Calculated properties

2H-MoSe2 (space group P63/mmc) doped with 2.0×10²¹ cm⁻³ vanadium occupying 12.5% of the molybdenum sites, bulk layered crystal, periodic array of neutral dopants, at the undoped r2SCAN+rVV10 lattice, no spin-orbit coupling | r2SCAN on r2SCAN+rVV10 geometries (remark: not checked against measurements; one dopant per cell can't show mixed charge states) | ratio of free-hole concentration to dopant concentration: 1